DFT results

* SnPdAu (F$\bar{4}$3m): DFT-PBEsol lowest optical phonon at the zone centre (negative if imaginary) 112.8 cm⁻¹
* D019 Ir$_{3}$Mo, +2.4% equibiaxial strain in (11$\bar{2}$0): hybrid DFT (HSE06) lowest optical phonon at the zone centre (negative if imaginary) 93.77 cm⁻¹
* Ba$_{3}$NP (P6$_{3}$/mmc): PET-OMAD-S+D3(BJ) (machine-learned potential) lowest optical phonon at the zone centre (negative if imaginary) -39.85 cm⁻¹
* Mo$_{2}$SiGe$_{3}$ (Cm): PET-OMAD-S (machine-learned potential) lowest optical phonon at the zone centre (negative if imaginary) 151.0 cm⁻¹
* VPbO$_{2}$H (P4/mmm): DFT-PBEsol (remark: not the ground state; doubtful) lowest optical phonon at the zone centre (negative if imaginary) 63.77 cm⁻¹
* ZnNi$_{3}$CuHf (R3m): PET-OMat-S (machine-learned potential) lowest optical phonon at the zone centre (negative if imaginary) 89.36 cm⁻¹
* BaCaS2 (R-3m), -0.8% biaxial strain in the (0001) plane: DFT-PBEsol lowest optical phonon at the zone centre (negative if imaginary) 107.7 cm⁻¹
* AgAsF$_{4}$ (P4/mmm): DFT-PBEsol lowest optical phonon at the zone centre (negative if imaginary) -238.0 cm⁻¹, mean electronic relative permittivity 3.984, long-wavelength refractive index (mean over directions) 1.996
* Mg3AgGa2Al3 (P-62m): hybrid DFT (HSE06) lowest optical phonon at the zone centre (negative if imaginary) 97.41 cm⁻¹
* A15 PtV$_{3}$, [110] axis strained uniaxially by +0.75%: hybrid DFT (HSE06) lowest optical phonon at the zone centre (negative if imaginary) 116.8 cm⁻¹
* CdPt5P (P4/mmm): HSE12 lowest optical phonon at the zone centre (negative if imaginary) 58.14 cm⁻¹
* LiGaSe2 (P3m1): DFT-PBEsol lowest optical phonon at the zone centre (negative if imaginary) 48.17 cm⁻¹